Simulation summary

formula; symmetry; system; lab value; functional; remark; result
MoNbN2; #25; C_N defect (next to 2 Mo and 4 Nb), 12.5% C doping; -; DFT-PBE; -; density of electronic states g(E) within roughly 0.4 eV on either side of the Fermi level 0.336 states/eV per atom
hexagonal La2O3; -; neutral V_O defect (4-fold site), 30-atom supercell; undoped La2O3 (P-3m1): band gap = 6.0 eV (approximate); HSE06@PBE; -; "calculated maximum bandgap in the neighbourhood of the Fermi energy 4.119 eV; calculated energy of the lowest unoccupied state relative to the highest occupied state 1.158 eV"
alpha-CoNaO2; -; -; a = 2.88, c = 15.58 Å (rhombohedral, ABCABC oxygen packing, powder); DFT-PBE; -; "a 2.933 Å; lattice parameter c 15.60 Å; theoretical density 4.883 g/cm^3; average nearest-neighbour interatomic distance 2.053 Å; minimum interatomic distance 1.957 Å"
Ni2PdCo2(110) slab; #107; film 5.3 angstroms in thickness; -; DFT (LDA); -; total magnetic moment per atom 1.1 μB per atom
SnGeSeTe; #26; nanosheet, 1 monolayer; -; HSE06@PBE; -; calculated band gap 1.2 eV
rhombohedral MoS2; -; nanosheet, 1 monolayer; MoS2 (P63/mmc): electron affinity = 4 eV; RPBE; -; CBM depth below vacuum 4.0 eV
AlIn3P4; P-43m; -; -; MACE-MPA-0 (machine-learned potential); -; cell volume per atom 25 A^3/atom
VSSe; #186; -; -; DFT (LDA); -; density of electronic states g(E) within roughly 0.2 eV on either side of the Fermi level 0.786 states/eV per atom
CaMnO3; Pnma; (100) surface, 5.3 Å film; -; DFT-PBEsol; not the ground state; ionization energy 5.1 eV
IrPt7; Cmmm; -; -; DFT-PBEsol; -; "a 5.529 Å; length of lattice vector b 11.05 Å; lattice parameter c 3.905 Å"
Cd5SeTe4; #160; -; -; DFT-PBE; -; cell volume per atom 35 A^3/atom
Al5AgTa2; #123; Ga_Al defect (next to 2 Ag, 6 Al and 4 Ta), 1 in every 20 substituted; -; revPBE; doubtful: it includes the strain energy of another functional's geometry; energy of substitution 0.2 eV
GaInAs2(010) slab; #8; film 10.4 angstroms in thickness; -; DFT-PBEsol; -; CBM depth below vacuum 4.2 eV
Pb2InTlI6; #38; -; -; DFT-PBE; -; "direction-averaged hole mass m_h (harmonic mean) 1.928 m_e; highest Γ-point phonon frequency of the simulation cell 96.59 cm⁻¹; mixing energy relative to TlPbI3 and InPbI3 in the Cmcm structure 0.011 meV/atom"
NbCs2SbO6; #225; -; -; MACE-MPA-0 (machine-learned potential); -; cell volume per atom 15 A^3/atom
AlInAsSb(11-20) slab; #160; film 4.3 angstroms in thickness; -; DFT-PBEsol; -; specific surface energy 0.4 J m-2